Simulation summary

SnO (Pmn21) by PBE+D3(BJ) -> energy relative to the Cmc21 structure -37.58 meV/atom
BiPd (P63/mmc) by r²SCAN (remark: doubtful) -> energy relative to the Cmc21 structure -46.84 meV/atom